Computed values

TPSS gives NiPtFeMn in Pmmm, orthorhombic (P = 3 GPa) a D(E) averaged from about 0.4 eV below to about 0.4 eV above EF of 0.808 states/eV per atom and a largest local magnetic moment (spin contribution) of 3.216 μ_B.
HSE06 gives SrNiIn in Pnma (on the lattice of SrPtIn) a D(E) averaged from about 0.4 eV below to about 0.4 eV above EF of 0.512 states/eV per atom.
r2SCAN predicts that Ag3LaO4 in Pm-3n, cubic has a D(E) averaged from about 0.4 eV below to about 0.4 eV above EF of 0.337 states/eV per atom.
HSE06 predicts that NiFe2B in I-4, tetragonal (under uniaxial strain of -0.5% in the [001] direction) has a D(E) averaged from about 0.4 eV below to about 0.4 eV above EF of 0.326 states/eV per atom, a spin polarization P close to the Fermi level of -38.11 % and a largest local magnetic moment (spin contribution) of 3.126 μ_B.
HSE06 gives Fe2Pt3Pd7 in C2/m (on the lattice of Fe2Pt3Ni7) a D(E) averaged from about 0.4 eV below to about 0.4 eV above EF of 0.443 states/eV per atom, a spin polarization P close to the Fermi level of -40.26 % and a largest local magnetic moment (spin contribution) of 3.657 μ_B.
SOGGA predicts that ZrMnLi2Se4 in P2/m, monoclinic (magnetic moments reversed on every other (100) plane) has a D(E) averaged from about 0.4 eV below to about 0.4 eV above EF of 0.205 states/eV per atom and a largest local magnetic moment (spin contribution) of 4.212 μ_B.
HSE06 gives W2Zr in P63/mmc, hexagonal (in the TiW2 lattice) a D(E) averaged from about 0.4 eV below to about 0.4 eV above EF of 0.371 states/eV per atom, a GH of 112.3 GPa, an E_Hill of 300.1 GPa, a second-order elastic constant C11 of 483.0 GPa, a second-order elastic constant C12 of 222.7 GPa and a second-order elastic constant C13 of 218.4 GPa.
LDA predicts that AgRbF3 in I4/mcm, tetragonal has a D(E) averaged from about 0.4 eV below to about 0.4 eV above EF of 0.266 states/eV per atom.
mTASK gives IrZrAs in P42/mmc, tetragonal a D(E) averaged from about 0.4 eV below to about 0.4 eV above EF of 0.514 states/eV per atom.
r2SCAN predicts that Co6HfGe6 in P6/mmm, hexagonal (under biaxial strain of +1.6% in the (10-10) plane) has a D(E) averaged from about 0.4 eV below to about 0.4 eV above EF of 0.606 states/eV per atom, a strain energy of 8.418 meV atom⁻¹ and a mean in-plane stress σ∥ (positive = tensile) of 6.371 GPa.
LDA predicts that Ag2ScAsSe4 in Imma has a D(E) averaged from about 0.4 eV below to about 0.4 eV above EF of 0.095 states/eV per atom.
vdW-DF-cx predicts that AgCuSi4Sb6 in Cm, monoclinic has a D(E) averaged from about 0.4 eV below to about 0.4 eV above EF of 0.199 states/eV per atom.
optB88-vdW predicts that Zr2S2SeTe in P21/m, monoclinic has a D(E) averaged from about 0.4 eV below to about 0.4 eV above EF of 0.199 states/eV per atom.
WC predicts that orthorhombic NiTiSi (under uniaxial strain of +2% in the [100] direction) has a D(E) averaged from about 0.4 eV below to about 0.4 eV above EF of 0.539 states/eV per atom.
r2SCAN predicts that Al4NiTi in F222, orthorhombic has a D(E) averaged from about 0.4 eV below to about 0.4 eV above EF of 0.694 states/eV per atom.
r2SCAN-L gives Bi2SnIn9 in P4/mmm, tetragonal (under biaxial strain of +0.5% in the (001) plane) a D(E) averaged from about 0.4 eV below to about 0.4 eV above EF of 0.511 states/eV per atom.
r2SCAN gives Ga3Cu2NiZrSc2 in Amm2, orthorhombic a D(E) averaged from about 0.4 eV below to about 0.4 eV above EF of 0.465 states/eV per atom.
LDA gives Ni2GaSnAl in P21/m a D(E) averaged from about 0.4 eV below to about 0.4 eV above EF of 0.259 states/eV per atom.
PBEsol predicts that MgAgCd2Te4 in Ama2 (on the lattice of MgAgZn2Te4) has a D(E) averaged from about 0.4 eV below to about 0.4 eV above EF of 0.391 states/eV per atom.
r2SCAN gives NbV2TiO8 in P2/m, monoclinic (P = 2.5 GPa) a D(E) averaged from about 0.4 eV below to about 0.4 eV above EF of 0.366 states/eV per atom, a spin polarization P close to the Fermi level of 96.18 % and a largest local magnetic moment (spin contribution) of 1.434 μ_B.
PBEsol predicts that GeSi5C5Sn in Pmm2, orthorhombic has a D(E) averaged from about 0.4 eV below to about 0.4 eV above EF of 0.128 states/eV per atom.
AM05 predicts that lithium in I4/mmm, tetragonal has a D(E) averaged from about 0.4 eV below to about 0.4 eV above EF of 0.486 states/eV per atom.
PBEsol predicts that Sn4Cu4Pt3NiSc4 in P-43m, cubic (under biaxial strain of +3% in the (001) plane) has a D(E) averaged from about 0.4 eV below to about 0.4 eV above EF of 0.348 states/eV per atom and a mean in-plane stress σ∥ (positive = tensile) of 1.646 GPa.
HSE06 gives copper(II) bromide in Pa-3, cubic a D(E) averaged from about 0.4 eV below to about 0.4 eV above EF of 0.371 states/eV per atom and a spin polarization P close to the Fermi level of -94.95 %.
vdW-DF2 predicts that Bi6NbO12 in R-3, rhombohedral has a D(E) averaged from about 0.4 eV below to about 0.4 eV above EF of 0.542 states/eV per atom.
HLE17 gives V2W2S5Te3 in P3m1, trigonal (remark: doubtful) a D(E) averaged from about 0.4 eV below to about 0.4 eV above EF of 0.272 states/eV per atom and a largest local magnetic moment (spin contribution) of 1.896 μ_B.
r2SCAN+D3(BJ)-ATM predicts that NbHf3O8 in Cmmm, orthorhombic (under uniaxial strain of +2% in the [001] direction) (remark: doubtful: a missing or small moment may come from starting with too little spin, or none) has a D(E) averaged from about 0.4 eV below to about 0.4 eV above EF of 0.407 states/eV per atom.
SOGGA gives FeMnYSi2 in F222, orthorhombic a D(E) averaged from about 0.4 eV below to about 0.4 eV above EF of 0.744 states/eV per atom, a spin polarization P close to the Fermi level of -36.08 % and a largest local magnetic moment (spin contribution) of 1.944 μ_B.
mTASK predicts that Sb2AlPAs2 in P3m1, trigonal (P = 3 GPa) has a D(E) averaged from about 0.4 eV below to about 0.4 eV above EF of 0.139 states/eV per atom.
N12 gives CoWGe in Pnma, orthorhombic a D(E) averaged from about 0.4 eV below to about 0.4 eV above EF of 0.684 states/eV per atom.
TASK predicts that Al2W2O7 in C2/m (on the lattice of Al2Hf2O7) has a D(E) averaged from about 0.4 eV below to about 0.4 eV above EF of 0.458 states/eV per atom.
HSE06 gives Al5Mo in P6322, hexagonal a D(E) averaged from about 0.4 eV below to about 0.4 eV above EF of 0.150 states/eV per atom and a total energy with respect to the P321 structure of -3.33 meV atom⁻¹.